crystal & symmetry & functional & result \\
\hline
YSc5WO12 & No. 1 & DFT-HSE06 & calculated density 5.165 g/cm³; mean NN distance 2.001 Å; unit-cell edge length a 6.049 Å; lattice constant b 6.149 Å; c lattice constant 6.217 Å; mean interatomic distance between scandium and its 6 nearest neighbouring atoms 2.134 Å \\
CaRhNiGa2 & I-4m2 & DFT-r2SCAN & calculated density 6.547 g/cm³; mean NN distance 2.561 Å; unit-cell edge length a 4.079 Å; c lattice constant 10.40 Å; avg. NN distance at the Rh site (4 neighbors) 2.409 Å \\
CuGe2Te3 & No. 44 & DFT-PBEsol & calculated density 6.913 g/cm³; mean NN distance 2.693 Å; unit-cell edge length a 3.976 Å; lattice constant b 11.98 Å; c lattice constant 5.964 Å; avg. NN distance at the Cu site (6 neighbors) 2.805 Å \\
HfTaNbSi6 & P2 & DFT-r2SCAN & calculated density 7.671 g/cm³; mean NN distance 2.590 Å; unit-cell edge length a 4.825 Å; lattice constant b 6.644 Å; c lattice constant 4.825 Å; lattice angle β of the conventional cell 119.7 deg \\
CdRhPdZn & F-43m & DFT-r2SCAN & calculated density 10.64 g/cm³; mean NN distance 2.697 Å; unit-cell edge length a 6.229 Å; avg. NN distance at the Cd site (8 neighbors) 2.697 Å \\
Ag2PtCu2Al3 & No. 35 & DFT-PBEsol & calculated density 8.871 g/cm³; mean NN distance 2.601 Å; unit-cell edge length a 5.737 Å; lattice constant b 7.190 Å; c lattice constant 5.617 Å; avg. NN distance at the Ag site (12 neighbors) 2.744 Å \\
HfPSe & No. 71 & DFT-r2SCAN & calculated density 8.455 g/cm³; mean NN distance 2.580 Å; unit-cell edge length a 3.573 Å; lattice constant b 5.009 Å; c lattice constant 12.66 Å; avg. NN distance at the Hf site (8 neighbors) 2.739 Å \\
NbPdGeSi & No. 31 & DFT-r2SCAN & calculated density 7.572 g/cm³; mean NN distance 2.587 Å; unit-cell edge length a 3.462 Å; lattice constant b 5.785 Å; c lattice constant 6.572 Å; avg. NN distance at the Nb site (10 neighbors) 2.787 Å \\